rev-vdW-DF2 predicts that the reaction CH3N(CH2)CH3* → CH3N(CH)CH3* + H* on Ir(111) (remark: this method missed its lab check) has an activation barrier from the adsorbed reactant of 0.42 eV. RPBE//rev-vdW-DF2 gives the reaction Ti(N(CH3)2)2N* → Ti(N(CH3)2)2* + N* on N/Ti-terminated TiN(100) (remark: the program warned about an electronic state) an activation barrier from the adsorbed reactant of 3.17 eV. rev-vdW-DF2 predicts that the surface reaction NO(ads) → N(ads) + O(ads) on Si-terminated NiSi2(111) (remark: this method missed its lab check; the surface itself rearranges) has an activation barrier from the adsorbed reactant of 0.35 eV. r²SCAN+rVV10//rev-vdW-DF2 gives the reaction SiCl2F* → SiCl2* + F* on Si-terminated PtSi(011) (axes b < a < c) (remark: the same calculation in rev-vdW-DF2 missed its lab check) an activation barrier from the adsorbed reactant of 0.75 eV. rev-vdW-DF2 predicts that COH* dissociation into OH* and C* on Rh(211) (remark: this method missed its lab check) has an activation barrier from the adsorbed reactant of 0.92 eV. rev-vdW-DF2 predicts that decomposition of adsorbed Ni(CO)2 to adsorbed Ni(CO) and adsorbed CO on Al/Ni-terminated NiAl(110) (remark: this method missed its lab check) has an activation barrier from the adsorbed reactant of 0.53 eV. r²SCAN+rVV10//rev-vdW-DF2 gives the reaction MoO2(NH3)Br* → MoO2(NH2)Br* + H* on Mo/N-terminated β-Mo2N(001) (remark: the same calculation in rev-vdW-DF2 missed its lab check) an activation barrier from the adsorbed reactant of 0.54 eV. r²SCAN+rVV10//rev-vdW-DF2 predicts that the reaction Ir(CH2CHCH)* → Ir* + CH2CHCH* on Al/Ir-terminated IrAl(110) (remark: the same calculation in rev-vdW-DF2 missed its lab check) has an activation barrier from the adsorbed reactant of 1.31 eV. rev-vdW-DF2 predicts that the loss of one Br atom from adsorbed AlH2Br to the Mo(110) surface, leaving AlH2* and Br* (remark: this method missed its lab check; only an estimate, as no saddle converged) has an activation barrier from the adsorbed reactant of 0.15 eV and an energy of the transition state relative to the gas-phase reactant of -2.98 eV. rev-vdW-DF2 predicts that the loss of one H atom from adsorbed CH3NC to the Co(0001) surface, leaving CH2NC* and H* (remark: this method missed its lab check) has an activation barrier from the adsorbed reactant of 0.98 eV. rev-vdW-DF2 predicts that the reaction AlH(Me-amd)* → Al(Me-amd)* + H* on Ru(0001) (Me-amd: N,N'-dimethylacetamidinate) (remark: this method missed its lab check) has an activation barrier from the adsorbed reactant of 0.10 eV. RPBE//rev-vdW-DF2 gives SiIN(CH3)2* → N(CH3)2* + SiI* on TiSi(210) (Si-term., b < c < a) an activation barrier from the adsorbed reactant of 0.80 eV. r²SCAN+rVV10//rev-vdW-DF2 predicts that cyclo[CH(SiI)CHCHCHCH]* decomposition to adsorbed cyclopentadienyl and SiI* over Ni-terminated δ-Ni2Si(100) (indexed with b < a < c) (remark: the same calculation in rev-vdW-DF2 missed its lab check) has an activation barrier from the adsorbed reactant of 0.63 eV. RPBE//rev-vdW-DF2 gives the elementary step Ta(C2H5)F4* + * → Ta(C2H4)F4* + H* on Al3Ta(110) with Al termination (remark: the barrier may be too low, as DFT didn't follow the whole path) an activation barrier from the adsorbed reactant of 0.77 eV. optB88-vdW//rev-vdW-DF2 predicts that C-O bond scission in adsorbed CO to give C* + O* on Co/Si-terminated CoSi2(110) (remark: the same calculation in rev-vdW-DF2 missed its lab check; a much lower path may exist) has an activation barrier from the adsorbed reactant of 2.07 eV and an energy of the transition state relative to the gas-phase reactant of 0.36 eV. RPBE//rev-vdW-DF2 predicts that the decomposition of surface-bound CH3NH2 to surface-bound CH3 and NH2 on silicon-terminated C54-TiSi2(111) has an activation barrier from the adsorbed reactant of 1.75 eV and an energy of the transition state relative to the gas-phase reactant of 1.52 eV. optB88-vdW//rev-vdW-DF2 gives the loss of one H atom from adsorbed CCCH2O to the Cu(111) surface, leaving CCCHO* and H* (remark: the same calculation in rev-vdW-DF2 missed its lab check) an activation barrier from the adsorbed reactant of 1.15 eV. rev-vdW-DF2 gives bond scission in HN(CH3)2* yielding N(CH3)2* + H* on Si-terminated HfSi(210) (axes chosen so that b < c < a) (remark: this method missed its lab check) an activation barrier from the adsorbed reactant of 1.10 eV and an energy of the transition state relative to the gas-phase reactant of -0.44 eV. rev-vdW-DF2 gives decomposition of adsorbed AlH(CH3)Cl to adsorbed AlHCl and adsorbed CH3 on Al/Rh-terminated RhAl(110) (remark: this method missed its lab check) an activation barrier from the adsorbed reactant of 0.66 eV and an energy of the transition state relative to the gas-phase reactant of -2.00 eV. rev-vdW-DF2 gives CH3C(C)CH* dissociation to CH2C(C)CH* + H* over ε-TaN(10-11) with N termination (remark: this method missed its lab check) an activation barrier from the adsorbed reactant of 1.21 eV. rev-vdW-DF2 predicts that the reaction CHC* → CH* + C* on Si-terminated tetragonal MoSi2(112) (remark: this method missed its lab check; a much lower path may exist) has an activation barrier from the adsorbed reactant of 2.09 eV. r²SCAN+rVV10//rev-vdW-DF2 predicts that the reaction Ni(CH2CHCH2)(Cp)* → Ni(CH2CHCH)(Cp)* + H* on Ni/Si-terminated NiSi(111) (remark: the same calculation in rev-vdW-DF2 missed its lab check) has an activation barrier from the adsorbed reactant of 1.25 eV and an energy of the transition state relative to the gas-phase reactant of -0.90 eV. rev-vdW-DF2 predicts that the elementary step SiHCl2* + * → SiCl2* + H* on TaSi2(10-12) with Si termination (remark: this method missed its lab check) has an activation barrier from the adsorbed reactant of 0.20 eV. RPBE//rev-vdW-DF2 predicts that CHCHCHCHCHCHCCH* dissociation into CHCHCHCHCCH* and C2H2* on the Al-terminated θ-CuAl2(001) surface (remark: the surface itself rearranges) has an activation barrier from the adsorbed reactant of 1.45 eV.